First-principles data

r2SCAN run on W (Im-3m), ordered alloy with Au on 1 of 16 W sites, neutral W15Au cell of symmetry Pm-3m finished: average cell edge a reduced to the host unit cell = 3.174 Å
RPBE run on Cu (Fm-3m), ordered alloy with Au substituting for 1 of 16 Cu atoms, neutral Im-3m Cu15Au cell finished: average cell edge a reduced to the host unit cell = 3.715 Å